SevenNet-l3i5 (machine-learned potential) run on Ba2HfPbO6 (P4/mmm) (remark: without LO-TO splitting) finished: highest-frequency Γ mode without LO–TO splitting = 659 cm⁻¹
DFT (PBE) run on GaAlN2 (R3m) finished: static dielectric constant = 9.6
DFT (PBEsol) run on AlAgCs2Cl6 (Fm-3m) finished: atomic volume = 25.7 Å^3/atom
vdW-DF-cx run on Rb2Ni3S4 (Fmmm), -1.5% uniaxial strain along [010] finished: atomic volume = 20.9 Å^3/atom
DFT (PBEsol) run on Na3OCl (Pm-3m), +2% biaxial strain in the (111) plane, other dimensions held finished: lowest q = 0 optical phonon frequency ν_opt (minus sign if imaginary) = 57.47 cm⁻¹, average ε∞ = 2.937, orientationally averaged refractive index in the long-wavelength limit = 1.714
DFT (PBEsol) run on YSc3InN5 (Cm), +2% biaxial strain in the (010) plane finished: average electron effective mass = 0.35 mₑ
DFT (PBEsol) run on InGaSe2, sheet finished: calculated smallest direct gap = 1.707 eV
DFT (PBEsol) run on BiGa3Tl3Li (P4mm), sheared by +2.4% between the [110] and [001] axes finished: strain energy per atom = 0.513 meV per atom, shear stress σs = 0.338 GPa